compound, symmetry, case, theory, result, expt.
HfPtSi2, Pmn2_1, -1.2% (001) biaxial strain, GGA-PBE, lattice parameter along the a axis 4.054 angstrom; length of lattice vector b 5.701 angstrom; c-axis lattice parameter 5.365 angstrom; density ρ 11.51 g/cm³; average nearest-neighbor distance 2.573 angstrom; d_min(Pt–first shell) 2.512 angstrom, -
KScO2, R-3m, +1.6% (0001) biaxial strain, GGA-PBE, lattice parameter along the a axis 3.300 angstrom; c-axis lattice parameter 18.36 angstrom; density ρ 3.337 g/cm³; average nearest-neighbor distance 2.329 angstrom; d_min(K–first shell) 2.749 angstrom; first-shell K bond distance (max.) 2.749 angstrom, "unstrained KScO2 (α-NaFeO2 type, R-3m): a = 3.22, c = 18.3 Å (powder), density = 3.46 g/cm³ (powder)"